Calculated properties

PH3 adsorbed on Mo/Si-terminated tetragonal MoSi2(110) / rev-vdW-DF2 (remark: this method missed its lab check) / surface binding energy of the adsorbate, Eb (negative if bound) -1.55 eV